Computed values

Sc3Cu4Sn3 (No. 156) / r2SCAN meta-GGA / theoretical density 6.73 g/cm^3 / formation energy with respect to competing phases 58 meV per atom / energy of cohesion 4.23 eV per atom / total density of states (TDOS) at E_F 0.21 per eV per atom
Hf2Ti3S2 (No. 194) / r2SCAN meta-GGA / theoretical density 7.54 g/cm^3 / formation energy with respect to competing phases 134 meV per atom / energy of cohesion 5.58 eV per atom / total density of states (TDOS) at E_F 0.48 per eV per atom
vanadium trifluoride (No. 74) / r2SCAN meta-GGA / theoretical density 3.11 g/cm^3 / formation energy with respect to competing phases 49 meV per atom / energy of cohesion 5.06 eV per atom; vs measured: VF3 (R-3c): density 3.363 g/cm³ (292 K), cohesive energy 5.09 eV per atom (heats of formation)
Ba2CoTaO6 (No. 15) / r²SCAN+U / theoretical density 7.61 g/cm^3 / formation energy with respect to competing phases 18 meV per atom
Na2La2Ti3O10 (No. 139) / r2SCAN meta-GGA / theoretical density 4.94 g/cm^3 / energy of cohesion 6.36 eV per atom
Mn2Co2Zn (No. 166) / r2SCAN meta-GGA / theoretical density 7.69 g/cm^3 / energy of cohesion 3.53 eV per atom / total density of states (TDOS) at E_F 0.51 per eV per atom
Li2TeI6 (No. 162) / r²SCAN+rVV10 / theoretical density 4.77 g/cm^3 / energy of cohesion 2.31 eV per atom
CuHgPS4 (No. 33) / r²SCAN+rVV10 / theoretical density 4.95 g/cm^3 / formation energy with respect to competing phases -9 meV per atom / energy of cohesion 3.28 eV per atom
ScVMo2C4 (P-3m1) / r2SCAN meta-GGA / theoretical density 6.77 g/cm^3 / energy of cohesion 6.67 eV per atom / total density of states (TDOS) at E_F 0.46 per eV per atom
V2MoO8 (No. 1), no spin / r²SCAN+rVV10 / theoretical density 3.80 g/cm^3
Ag2HgS2 (C2/m) / r²SCAN+D4 / theoretical density 7.56 g/cm^3 / formation energy with respect to competing phases 17 meV per atom; vs measured: Ag2HgS2 (imiterite, P21/c): density 7.846 g/cm³ (calculated from cell, X-ray)
dimagnesium iron hexahydride (No. 164) / r2SCAN meta-GGA / theoretical density 2.32 g/cm^3 / formation energy with respect to competing phases 129 meV per atom / energy of cohesion 2.65 eV per atom; vs measured: Mg2FeH6 (Fm-3m): density 2.74 g/cm³
HfZr4Sb4 (No. 63) / r2SCAN meta-GGA / theoretical density 8.60 g/cm^3 / energy of cohesion 5.08 eV per atom / total density of states (TDOS) at E_F 0.73 per eV per atom
RbUF4 (Pnma) / r2SCAN meta-GGA / theoretical density 6.63 g/cm^3 / formation energy with respect to competing phases -43 meV per atom / energy of cohesion 5.30 eV per atom
Pd4BiSb12 (No. 204) / r2SCAN meta-GGA / theoretical density 8.02 g/cm^3 / formation energy with respect to competing phases 73 meV per atom / energy of cohesion 3.07 eV per atom / total density of states (TDOS) at E_F 0.56 per eV per atom
WMnCo2 (Fm-3m) / r2SCAN meta-GGA / theoretical density 11.69 g/cm^3 / energy of cohesion 5.23 eV per atom / total density of states (TDOS) at E_F 0.266 per eV per atom
K3MnO3 (No. 2) / r2SCAN meta-GGA / theoretical density 2.91 g/cm^3 / formation energy with respect to competing phases -26 meV per atom / energy of cohesion 3.76 eV per atom
BaCdGe (No. 194) / r2SCAN meta-GGA / theoretical density 5.83 g/cm^3 / energy of cohesion 2.91 eV per atom / total density of states (TDOS) at E_F 0.09 per eV per atom
Cs2HgPtF6 (No. 225) / r2SCAN meta-GGA / theoretical density 5.93 g/cm^3 / formation energy with respect to competing phases 87 meV per atom / energy of cohesion 3.38 eV per atom
CsFe3O6 (No. 149) / r²SCAN+U / theoretical density 4.10 g/cm^3 / formation energy with respect to competing phases 100 meV per atom
Mn5Fe2O8 (I-4m2) / r²SCAN+U / theoretical density 4.24 g/cm^3
SrMnP2 (No. 11) / r2SCAN meta-GGA / theoretical density 3.93 g/cm^3 / energy of cohesion 3.93 eV per atom
Ti2SBr4 (No. 8) / r²SCAN+rVV10 / theoretical density 4.24 g/cm^3 / formation energy with respect to competing phases 44 meV per atom / energy of cohesion 4.15 eV per atom
Nb5SiB2 (No. 140) / DFT (PBE) / theoretical density 7.48 g/cm^3 / formation energy with respect to competing phases -24 meV per atom / energy of cohesion 7.17 eV per atom / total density of states (TDOS) at E_F 0.42 per eV per atom
NaSbO2(OH)2 (No. 43) / r²SCAN+rVV10 / theoretical density 4.65 g/cm^3 / formation energy with respect to competing phases 36 meV per atom / energy of cohesion 4.01 eV per atom
Ba2CaBr6 (No. 87) / r²SCAN+rVV10 / theoretical density 4.45 g/cm^3 / formation energy with respect to competing phases 103 meV per atom / energy of cohesion 4.09 eV per atom
Cr3Co3GaAs2 (No. 189) / DFT (PBE) / theoretical density 7.80 g/cm^3 / formation energy with respect to competing phases 58 meV per atom / energy of cohesion 4.13 eV per atom / total density of states (TDOS) at E_F 0.62 per eV per atom
AlHfTaO6 (No. 163) / DFT (PBE) / theoretical density 7.96 g/cm^3 / formation energy with respect to competing phases 67 meV per atom / energy of cohesion 7.12 eV per atom
Mn5O8 (No. 12) / r2SCAN meta-GGA / theoretical density 5.00 g/cm^3 / formation energy with respect to competing phases -13 meV per atom / energy of cohesion 5.06 eV per atom; vs measured: density 4.85 g/cm³ (monoclinic, 293 K)
potassium tetraperoxovanadate(V) (No. 121) / r2SCAN meta-GGA / theoretical density 2.88 g/cm^3 / energy of cohesion 3.93 eV per atom
KLiMnS2 (No. 119) / r2SCAN meta-GGA / theoretical density 2.57 g/cm^3 / formation energy with respect to competing phases -10 meV per atom / energy of cohesion 3.70 eV per atom
RbBiGeS4 (P21/c) / r²SCAN+rVV10 / theoretical density 4.36 g/cm^3 / formation energy with respect to competing phases -15 meV per atom / energy of cohesion 3.59 eV per atom; vs measured: RbBiGeS4 (monoclinic): density 4.287 g/cm³ (153 K, X-ray diffraction)